An O atom (in H2O2Zr; bonded to H and Zr, and to Hf of the surface) of the adsorbed product of the step O-H* + O-Zr(OH)3* → (O)2Zr(OH)2* + H2O (earlier: ZrCl4 binds at O-H and loses Cl as HCl, then H2O replaces the grafted group's Cl with OH, releasing HCl (three times)) on hydroxylated monoclinic HfO2(-111), with 2.3 terminal OH and 2.3 bridging OH per nm² (coverage 0.76 per nm²) was studied in HSE06 ΔSCF on r2SCAN+rVV10 geometries (remark: not checked against measurements; the product may have lower forms), where its core-level O 1s binding-energy shift (relative to O bonded to 2 H in gaseous H2O) equals -2.67 eV.
An O atom (bonded to 1 H at 0.97 Å, 1 Ti at 2.06 Å and 1 Ta at 2.13 Å; bonded to the added H; 2.0 Å into the amorphous Ta2O5 from the electrode's outer plane) at interstitial H (2.4 Å into the amorphous Ta2O5 from the electrode's outer plane) in a stack of TiN(001)–amorphous Ta₂O₅–TiN(001) junction with O added at an areal density of 5.2 nm⁻² was studied in r2SCAN ΔSCF (remark: atoms' shifts narrowly missed their lab check; one small model of the interface; the shift's zero is unsure by a few tenths of an eV), where its core-level O 1s binding-energy shift (relative to the mean line 3 to 5.5 Å from the metal in the amorphous Ta2O5 without the defect) equals 1.22 eV.
The complex formed by substitutional Al on the Hf site and substitutional Y on the Hf site in ordered Hf₀.₅Zr₀.₅O₂ [Pc] (polar orthorhombic phase, Hf and Zr in alternate (001) planes, charge -2, atom: O with 1 Al at 2.00 Å, 2 Zr at 2.08 to 2.22 Å and 1 Y at 2.45 Å, 2.0 Å from the defect) was studied in HSE06 ΔSCF on r2SCAN geometries (remark: such values missed their lab check), where its core-level O 1s binding-energy shift (relative to the same site in the perfect crystal) equals -0.75 eV and its core-level O 1s binding-energy shift (relative to the mean over O's sites in the perfect crystal) equals -0.50 eV.
An O atom (bonded to H and C, and to Si of the surface; donating an H bond to F) of intact adsorbed MeOH on α-quartz SiO2(0001) with 9.7 F per nm² (areal coverage of 0.70 per square nanometer) was studied in PBEsol ΔSCF on r2SCAN+rVV10 geometries (remark: not checked against measurements), where its core-level O 1s binding-energy shift (relative to O bonded to H and C in gaseous MeOH) equals 1.06 eV.
Within HSE06 ΔSCF, an O atom (bonded to 2 Hf at 1.97 Å with an angle of 148°; 1.0 Å from the defect's centre; 2.6 Å into the amorphous HfO2 from the interface) at an O vacancy (charge +2; 2.7 Å into the amorphous HfO2 from the interface) in a stack of HfO2 on Si(001) (remark: atoms' shifts narrowly missed their lab check; one small model of the interface; includes a wider rearrangement of the stack; atoms move off their sites) is found to have a core-level O 1s binding-energy shift (relative to the same atom without the defect) of 0.47 eV.
Within HSE06 ΔSCF, an O atom (bonded to 2 Si at 1.63 Å with an angle of 151°; 6.0 Å from the defect's centre; 5.0 Å into the amorphous SiO2 from the other interface) at interstitial H (charge +1; 4.7 Å into the amorphous SiO2 from the interface) in a stack of SiO₂/Si(001) at 1.5% biaxial tensile strain (remark: atoms' shifts narrowly missed their lab check; one small model of the interface) is found to have a core-level O 1s binding-energy shift (relative to the same atom without the defect) of 0.46 eV.
Within LAK ΔSCF on r2SCAN geometries, an O atom (of a hydroxyl; neighbours Ga at 1.89 Å (which has 4 O), Ga at 2.03 Å (6 O); H at 0.974 Å; 0.97 Å from the defect) at interstitial H (charge +1; as a hydroxyl; nearest metals Ga at 2.3 Å, Ga at 2.5 Å, Ga at 2.5 Å, Ga at 2.7 Å and Ga at 3.2 Å) in amorphous In-Ga-O with In:Ga = 1:5 (remark: a learned potential made the glass; without the cell's charged background, about 0.2 eV higher per unit of positive charge) is found to have a core-level O 1s binding-energy shift (relative to its element's mean in the defect-free film) of 1.64 eV.
An O atom (in OH; bonded to H, and to 2 Pd of the surface; donating an H bond to O) of reacted H2O2 (split into 2 × OH (on Pd)) on adsorbate-free Pd(111) (areal coverage of 0.95 per square nanometer) was studied in PBEsol ΔSCF on r2SCAN+rVV10 geometries (remark: not checked against measurements; other products may be lower), where its core-level O 1s binding-energy shift (relative to O bonded to H and O in gaseous H2O2, after adding the adsorbate-free surface's work function) equals -5.81 eV.
Within HSE06 ΔSCF on r2SCAN geometries, the complex formed by substitutional Mo on the In site and substitutional N on the O site in bixbyite indium oxide (charge +2, on the In site with 6 O at 2.13 to 2.23 Å, atom: O with 1 Mo at 1.90 Å and 3 In at 2.30 to 2.42 Å, 1.9 Å from the defect) (remark: such values missed their lab check) is found to have a core-level O 1s binding-energy shift (relative to the perfect crystal) of 1.35 eV.
Within r2SCAN ΔSCF on HSE06 geometries, an O atom (bonded to 3 Al at 1.79 to 1.85 Å; 2.6 Å from the defect's centre; 1.1 Å into the amorphous Al2O3 from the interface at the N face (000-1) of GaN) at an N vacancy (charge +1; 0.9 Å into the GaN from the interface at the N face (000-1) of GaN) in a stack of GaN(0001)–Al₂O₃ interface structure (remark: atoms' shifts narrowly missed their lab check; one small model of the interface; the glass has partly ordered) is found to have a core-level O 1s binding-energy shift (relative to the same atom without the defect) of 0.86 eV.
An O atom (in CO; bonded to C; O-C 1.21 Å) of the adsorbed product of the step Co(C5H5)(CO)* → Co(C5H5)* + CO* (earlier: CoCp(CO)2 dissociates at its bond to CO) on adsorbate-free Al(111) (areal coverage of 0.91 per square nanometer) was studied in r2SCAN ΔSCF on r2SCAN+rVV10 geometries (remark: not checked against measurements; the product may have lower forms), where its core-level O 1s binding-energy shift (relative to O bonded to C in gaseous CoCp(CO)2, after adding the adsorbate-free surface's work function) equals -4.79 eV, its initial-state part of the O 1s shift (relative to O bonded to C in gaseous CoCp(CO)2, after adding the adsorbate-free surface's work function) equals -1.10 eV and its final-state (screening) part of the O 1s shift (relative to O bonded to C in gaseous CoCp(CO)2, after adding the adsorbate-free surface's work function) equals -3.69 eV.
An O atom (bonded to 2 Hf at 1.89 to 2.07 Å with an angle of 144°; 0.0 Å from the defect's centre; 2.0 Å into the amorphous HfO2 from the interface) at an O dangling bond (backed by one Hf) (charge -1; 2.0 Å into the amorphous HfO2 from the interface) in a stack of amorphous HfO2 on monolayer WS2 was studied in HSE06 ΔSCF on HSE06+D3(BJ) geometries (remark: atoms' shifts narrowly missed their lab check; one small model of the interface), where its core-level O 1s binding-energy shift (relative to the mean line inside the amorphous HfO2 without the defect) equals -1.46 eV.
An O atom (of a hydroxyl; neighbours Ga at 1.96 Å (which has 5 O), In at 2.23 Å (6 O); H at 0.971 Å; 0.97 Å from the defect) at interstitial H (charge +1; as a hydroxyl; nearest metals Ga at 2.5 Å, Ga at 2.7 Å, Ga at 2.7 Å, In at 2.7 Å and Ga at 3.3 Å) in amorphous In-Ga-O with In:Ga = 1:2 was studied in r2SCAN ΔSCF (remark: a learned potential made the glass; without the cell's charged background, about 0.2 eV higher per unit of positive charge), where its core-level O 1s binding-energy shift (relative to its element's mean in the defect-free film) equals 1.25 eV.
An O atom (neighbours Zn at 1.93 Å (which has 4 O), Zn at 1.98 Å (4 O), Zn at 2.03 Å (4 O), In at 2.25 Å (5 O)) in amorphous In-Zn-O with In:Zn = 1:3 (defect-free, melt-quenched sample 7) was studied in r2SCAN ΔSCF (remark: not checked against measurements; a learned potential made the glass), where its core-level O 1s binding-energy shift (relative to its element's mean in the defect-free film) equals 0.46 eV.
An O atom (bonded to 2 Si at 1.67 Å with an angle of 158°; 1.3 Å from the defect's centre; 0.4 Å into the Si0.75Ge0.25 from the Si0.75Ge0.25/SiO2 interface at the channel's upper face) at a Si vacancy (charge -1; spin moment 1 μB; 1.7 Å into the Si0.75Ge0.25 from the Si0.75Ge0.25/SiO2 interface at the channel's upper face) in a stack of HfO₂/SiO₂ on (001) Si₀.₇₅Ge₀.₂₅ coherently strained to silicon was studied in PBEsol ΔSCF on HSE06 geometries (remark: atoms' shifts narrowly missed their lab check; one small model of the interface; the alloy is an ordered stand-in; the mean of any spin-split line; atoms move off their sites; includes this model's interface dipole), where its core-level O 1s binding-energy shift (relative to the mean line inside the amorphous SiO2 on the channel's upper face without the defect) equals -1.37 eV.
The complex formed by substitutional Ge on the La site and a vacancy on the O sublattice in A-lanthanum oxide (charge +1, on the O site with 4 La at 2.37 to 2.45 Å, atom: O with 5 La at 2.41 to 2.77 Å, 3.5 Å from the defect) was studied in HSE06 ΔSCF on r2SCAN geometries (remark: such values missed their lab check), where its core-level O 1s binding-energy shift (relative to the same site in the perfect crystal) equals -0.16 eV and its core-level O 1s binding-energy shift (relative to the mean over O's sites in the perfect crystal) equals -0.43 eV.